amorphous In-Ga-Zn-O (In:Ga:Zn = 4:1:1), O atom (bonded to 1 In and 2 Ga; 3.80 Å from the defect) at an O vacancy holding one H (charge +1; as H on metal; the missing O was bonded to 3 In and 1 Ga; nearest metals In at 2.1 Å, Ga at 2.2 Å, In at 2.3 Å, In at 2.7 Å and Zn at 3.0 Å) | DFT-r2SCAN (remark: such values missed their lab check; a learned potential made the glass) | ¹⁷O quadrupole coupling C_Q (eQV_zz/h) 4.43 MHz | η (EFG) 0.48
bare (0001) face of ruthenium, bis(2,4-dimethylpentadienyl)ruthenium adsorbed, A = 1.01 nm², P = 10 Pa | transition-state theory on r2SCAN+rVV10 (remark: crowded by its periodic images; the adsorbed molecule has a nearly broken bond) | log10 of the fractional coverage of physisorbed or chemisorbed intact molecules in equilibrium with the gas at 250 °C, not counting reactions 0.0
Si on Al's site in a stack of amorphous Al2O3 between Ru(0001) electrodes, 2.4 Å from the electrode's outer plane at interface 1, at a site bonded to 3 O + 2 Ru, 10.5×10¹³ per cm² | DFT-HSE06 (remark: one site in one model; run without spin) | defect-to-electrode electron transfer (Bader charge analysis) -0.20 | Q_Bader(Si) 2.14 e
amorphous In-Ga-Zn-O (In:Ga:Zn = 1:4:1), O atom (bonded to 3 Ga; 3.88 Å from the defect) (the higher in coupling of 2 such) at interstitial H (charge +1; as a hydroxyl; nearest metals In at 2.4 Å, Ga at 2.5 Å, Ga at 2.6 Å, Ga at 2.8 Å and Ga at 3.0 Å) | HSE06 on r2SCAN geometries (remark: such values missed their lab check; a learned potential made the glass) | ¹⁷O quadrupole coupling C_Q (eQV_zz/h) 5.20 MHz
N dangling bond (backed by three Ga) with O in place of the N near the interface of Al2O3 on Al0.25Ga0.75N(0001), 1.2 Å into the Al₀.₂₅Ga₀.₇₅N from its (0001̄) nitrogen-face interface with Al₂O₃ (interface 2) | DFT-HSE06 (remark: one site in one model) | total spin magnetic moment (q = 0) 0.00 μB | nearest-neighbor distance of the O atom, to Ga, charge state 0 1.913 Å | IAO atomic charge of O for the defect in charge state 0 -0.74 e
gas-phase dissociative electron attachment e⁻ + TeH(tBu) → TeH + tBu⁻ | CCSD(T)//ωB97X-D3(BJ) (remark: not checked against measurements) | thermodynamic energy threshold E_thr at 0 K 2.05 eV
the reaction SiCH3* + H* → CH4* + Si* on Si-terminated TaSi2(10-12) | RPBE//rev-vdW-DF2 | E_act vs. separately adsorbed reactants 2.12 eV
reaction W((CH3)3CN)2(N(CH3)2)2* + H* → W((CH3)3CN)2(N(CH3)2)* + HN(CH3)2* on Si-terminated tetragonal WSi2(112) | rev-vdW-DF2 (remark: this method puts whole depositions too far uphill) | reaction energy for separately adsorbed reactants and products -1.04 eV
4H-SiC, pair made of a vacant carbon site and a substitutional boron impurity at the carbon site, 4H polytype, charge +1, on the C site with 4 Si at 1.89 Å, atom: C with 4 Si at 1.84 to 1.93 Å, 3.1 Å from the defect | HSE06 ΔSCF on r2SCAN geometries (remark: such values missed their lab check) | C 1s core-level shift relative to the same site in the perfect crystal 0.65 eV | C 1s binding energy minus its site-averaged value in the defect-free lattice 0.63 eV
(2×1)-reconstructed Si(100) surface with each dimer atom capped by one H, Hf atom (in Cl3Hf; bonded to 3 Cl, and to Si of the surface) of the adsorbed product of the step Si-H* + HfCl4 → Si-HfCl3* + HCl, coverage = 0.85/nm2 | PBEsol ΔSCF on r2SCAN+rVV10 geometries (remark: its lab check passed, but had no case like this; its calibration, in a metal, may not carry over; the product may have lower forms; less sure, as electrons probably drifted into a level that the hole pulls down; less sure for a transition metal in a compound) | Hf 4f7/2 BE (vs. E_vac of the adsorbate-free surface, one-point calibration to experiment) 21.30 eV
YIr₂Si₂ in No. 139, r2SCAN lattice parameters and atomic positions | r2SCAN + Boltzmann transport with a constant mean free path (remark: not checked against measurements) | three-axis-averaged transverse orbital Δρ/ρ(0) at Bℓ = 100 T nm (ℓ the mean free path) 0.48 % | three-axis-averaged transverse orbital Δρ/ρ(0) at Bℓ = 1000 T nm (ℓ the mean free path) 17 % | orbital magnetoresistance with field parallel to current (average of three axes, B times mean free path = 100 T nm) 0.29 % | orbital magnetoresistance with field parallel to current (average of three axes, B times mean free path = 1000 T nm) 11 %
amorphous InGaO_x (In/Ga = 3/1), O atom (bonded to 3 Ga; 2.76 Å from the defect) at interstitial H (charge -1; as H on metal; nearest metals In at 1.8 Å, In at 2.0 Å, Ga at 3.3 Å, Ga at 3.4 Å and Ga at 3.5 Å) | LAK on r2SCAN geometries (remark: such values missed their lab check; a learned potential made the glass; usually not the lowest form at this charge; includes a lasting rearrangement of the glass) | ¹⁷O quadrupole coupling C_Q (eQV_zz/h) 5.00 MHz
pair of neutral Cu and Ag atoms in vacuum, Cu → Ag (at rest), vs. E_lab, classical scattering on the repulsive part of V(r), lowest state found | scalar-relativistic r2SCAN (remark: not checked against measurements) | nuclear stopping cross section at 159 eV 314 eV Å² | nuclear stopping cross section at 477 eV 593 eV Å² | nuclear stopping cross section at 1589 eV 1070 eV Å² | nuclear stopping cross section at 4767 eV 1750 eV Å²
adsorbate-free W (110) facet, C atom (bonded to H, N and C, and to 2 W of the surface) of intact adsorbed pyridine, coverage = 0.88/nm2 | RPBE ΔSCF on r2SCAN+rVV10 geometries (remark: not checked against measurements) | core-level C 1s binding-energy shift (relative to C bonded to H, N and C in gaseous pyridine, after adding the adsorbate-free surface's work function) -1.29 eV
a-SiOC (9 at.% C, H-free, Si₄₂C₁₀O₆₄ supercell), one CO molecule, diffusion bottleneck of a single cell, in an Si9O9 ring, centered 2.43 Å from the closest atom of the guest-free glass, closest contact d(C–O) = 2.55 Å | PBE0-D3(BJ) on r2SCAN+rVV10 geometries (remark: not checked against measurements; the glass is a bond-switching model; for the intact gas, which may also react with the glass) | activation energy for permeation, from the gas phase to the top of the easiest path through the glass 0.20 eV | E_TS − E_min for diffusion (TS: highest point of the easiest path through the glass, min: lowest-energy site) 0.53 eV
amorphous TiO2 with 4.1 OH per nm², (1,3-cyclohexadiene)(p-cymene)ruthenium adsorbed, 1.46 nm² cell, gas at 10 Pa | transition-state theory on rev-vdW-DF2//r2SCAN+rVV10 (remark: not checked against measurements; one patch of a glass that a learned potential made) | log10 of the fractional coverage of physisorbed or chemisorbed intact molecules in equilibrium with the gas at 250 °C, not counting reactions -4.8
Si dangling bond (backed by two Ge and one Si) with added F near the interface of HfO2/SiO2 on Si0.75Ge0.25(001) strained to Si, interface 4: lower (001) face of Si₀.₇₅Ge₀.₂₅ abutting SiO₂, 0.6 Å into Si₀.₇₅Ge₀.₂₅ | DFT-r2SCAN (remark: one site in one model; the site was built around H, so may be tight; a lower structure may be missing; not checked against measurements) | E_pass (vs. F₂ molecules, E_F at Si₀.₇₅Ge₀.₂₅ midgap, exothermic if negative) -4.66 eV | passivation reaction energy (negative if exothermic) from HF, releasing 1/2 H2 (Fermi level at mid-gap of Si0.75Ge0.25) -1.85 eV
Pd(111) with subsurface interstitial H, areal hydrogen concentration 1.7 nm⁻², lowest-energy configuration with the atom in the first 2.15 Å below the surface | rev-vdW-DF2 | H vib. freq. (fixed host, min. of 3 modes) 531 cm^-1 | vibrational wavenumber of H in the frozen host (intermediate mode of three) 950 cm^-1 | frozen-host frequency of the hardest of the three vibrational modes of the hydrogen atom 961 cm^-1
gaseous Ni(OMe), name: methoxonickel | r2SCAN-D4//ωB97X-D3(BJ) (remark: not checked against measurements; a ground state's spin is unsure) | adiabatic electron affinity 1.19 eV
gas-phase dissociative electron attachment e⁻ + MgCl(OMe) → MgCl + OCH3⁻ | CCSD(T)//ωB97X-D3(BJ) (remark: not checked against measurements) | thermodynamic energy threshold E_thr at 0 K 2.62 eV
CI + Br⁺ + 2e⁻ channel in the electron ionization of gas-phase CBrI | PBE0-D3(BJ)//ωB97X-D3(BJ) | thermodynamic energy threshold E_thr at 0 K 14.53 eV
gaseous TaEtCl4, name: tetrachloro(ethyl)tantalum | ωB97M-V//ωB97X-D3(BJ) (remark: not checked against measurements) | vertical IE 10.31 eV | adiabatic ionisation energy 8.72 eV | E(neutral) − E(anion) with both at the neutral equilibrium geometry 1.99 eV | adiabatic electron affinity 2.28 eV | anion VDE 2.56 eV
HfO₂:Nd (Pca2₁, 6.25% cation-site substitution, 1.56% of O sites vacant for charge balance), (111) layer strained biaxially by +2%, random alloy modelled by a single Hf₃₀Nd₂O₆₃ SQS, no domain walls, long axis as 1 and polarization direction as 3, fluorite taken as the nonpolar reference | DFT-r2SCAN (remark: not checked against measurements) | elastic stiffness coefficient c11 (Voigt notation) 229 GPa | elastic stiffness coefficient c22 (Voigt notation) 354 GPa | elastic stiffness coefficient c33 (Voigt notation) 355 GPa | elastic stiffness coefficient c23 (Voigt notation) 101 GPa | elastic stiffness coefficient c13 (Voigt notation) 51 GPa | elastic stiffness coefficient c12 (Voigt notation) 77 GPa
amorphous GaZnO_x (Ga/Zn = 1/2), Ga atom (neighbours O at 1.86, 1.99, 1.99 and 2.17 Å; H at 1.63 Å; nearest metal Zn at 2.91 Å; 1.63 Å from the defect) at interstitial H (charge -1; as H on metal; nearest metals Ga at 1.6 Å, Zn at 1.8 Å, Zn at 2.8 Å, Ga at 2.9 Å and Ga at 2.9 Å) | HSE06 ΔSCF on r2SCAN geometries (remark: not checked against measurements; a learned potential made the glass; usually not the lowest form at this charge; without the cell's charged background, about 0.2 eV higher per unit of positive charge) | Ga 2p binding energy relative to the average for gallium in the defect-free film -0.01 eV
monoclinic HfO₂, substitutional palladium impurity at the hafnium site | r2SCAN with HSE06 band edges (remark: a charge may not be stable) | zero-phonon line for electron capture in charge state -1 3.12 eV | Franck-Condon shift d_FC for capture of an electron by a center of charge -1 1.91 eV | average phonon energy for electron capture in charge state -1 41 meV | classical electron capture barrier ΔE_b (initial charge -1) 0.19 eV | spectral width of the emission at T = 300 K (e⁻ capture, initial q = -1) 0.81 eV
gas-phase oxidative addition Ru(C2H5)Cp(CO) + NH3 → RuH(C2H5)(NH2)Cp(CO) | transition-state theory with Eckart tunneling on PBE0-D3(BJ)//ωB97X-D3(BJ) (remark: the same calculation in ωB97M-V missed its lab check on rates; may be far slower at low pressure) | log10 of the bimolecular rate constant in cm³/(molecule·s) at 100 °C (high-pressure limit) -27.5 | log10 of the bimolecular rate constant in cm³/(molecule·s) at 200 °C (high-pressure limit) -24.5 | log10 of the bimolecular rate constant in cm³/(molecule·s) at 300 °C (high-pressure limit) -22.5 | log10 of the bimolecular rate constant in cm³/(molecule·s) at 400 °C (high-pressure limit) -21.1
low quartz (SiO₂), interstitial potassium atom, in the lowest-lying minimum on its diffusion path | DFT-HSE06 (remark: depends on the cell's size; not checked against measurements) | lowest of the three principal elastic dipole components, charge +1, Fermi level pinned to the VBM (positive = lattice dilation) 2.4 eV | elastic dipole tensor, middle principal component, q = +1, E_F at VBM, positive if the defect expands the lattice 5.1 eV | maximum eigenvalue of the elastic dipole tensor P_ij for q = +1 and E_F = E_VBM (positive = expansive) 10.6 eV
InGaZnO₄ (amorphous, low density, 4.75 g/cm³), Ga atom (bonded to 4 O; 3.48 Å from the defect) at interstitial H (charge +1; as a hydroxyl; nearest metals Zn at 2.4 Å, Ga at 2.5 Å, Zn at 2.7 Å, Zn at 3.3 Å and Zn at 3.3 Å) | HSE06 on r2SCAN geometries (remark: such values missed their lab check; a learned potential made the glass; includes a lasting rearrangement of the glass) | quadrupole interaction constant C_Q of the ⁷¹Ga nucleus -24.3 MHz
bare Co(0001), surface Co atom (bonded to 9 Co, and to Cl of the adsorbate; level with the adsorbate-free surface's top heavy atom; one of 3 alike) beside the adsorbed product of the step HfCl4 → HfCl3* + Cl*, coverage 1.19 per nm² | r2SCAN ΔSCF on r2SCAN+rVV10 geometries (remark: its lab check passed, but had no case like this; the product may have lower forms; about the mean of a spin-split line) | binding energy offset of the cobalt 2p3/2 photoemission peak from the substrate's own peak -0.15 eV | initial-state part of BE(Co 2p3/2) − BE(substrate Co 2p3/2) -0.15 eV | Co 2p3/2 final-state shift vs. the substrate line 0.00 eV
Co(O₂CH) → Co + O₂CH (gas phase) | B2GP-PLYP-D3(BJ)//ωB97X-D3(BJ) (remark: not checked against measurements; spin-contaminated; an electronic state is unsure) | bond cleavage energy at 0 K 3.52 eV
polar orthorhombic (Pca21) ZrO2 with Al on 3.12% of the cation sites and F on 1.56% of the anion sites, stress-free, one quasi-random Zr31AlO63F cell, uniform polarization reversal with oxygen crossing the cation planes, through Pbcm | r2SCAN+rVV10 | mean anion travel with respect to the cation sublattice 0.731 Å | effective charge of an anion over its travel -1.99 e
gaseous MoCl2(PMe3)2⁻, doublet, anion of: dichlorobis(trimethylphosphine)molybdenum | PBE0-D3(BJ)//ωB97X-D3(BJ) (remark: a ground state's spin is unsure) | ΔE_el(doublet → quartet) 0.01 eV